Simulation summary

[r2SCAN] Sr2ZnSi2O7 in P-421m: rms displacement of O along c at 298 K = 0.086 Å, rms displacement of O perpendicular to c at 298 K = 0.098 Å
[r2SCAN] KNd(SO4)2 in P-1: √⟨u_a²⟩ of K at 298 K = 0.152 Å, rms vibrational amplitude of K in the b direction at 298 K = 0.107 Å, rms displacement of K along c at 298 K = 0.131 Å, √⟨u_a²⟩ of Nd at 298 K = 0.105 Å, rms vibrational amplitude of Nd in the b direction at 298 K = 0.086 Å, rms displacement of Nd along c at 298 K = 0.109 Å
[r2SCAN] Pt2AuS4 in P2/m: √⟨u_a²⟩ of Pt at 298 K = 0.073 Å, rms vibrational amplitude of Pt in the b direction at 298 K = 0.068 Å, rms displacement of Pt along c at 298 K = 0.070 Å, √⟨u_a²⟩ of Au at 298 K = 0.119 Å, rms vibrational amplitude of Au in the b direction at 298 K = 0.171 Å, rms displacement of Au along c at 298 K = 0.117 Å
[r2SCAN] ZnAs2O4 in P42/mbc: rms displacement of Zn along c at 298 K = 0.074 Å, rms displacement of Zn perpendicular to c at 298 K = 0.116 Å, rms displacement of As along c at 298 K = 0.088 Å, rms displacement of As perpendicular to c at 298 K = 0.099 Å, rms displacement of O along c at 298 K = 0.085 Å, rms displacement of O perpendicular to c at 298 K = 0.122 Å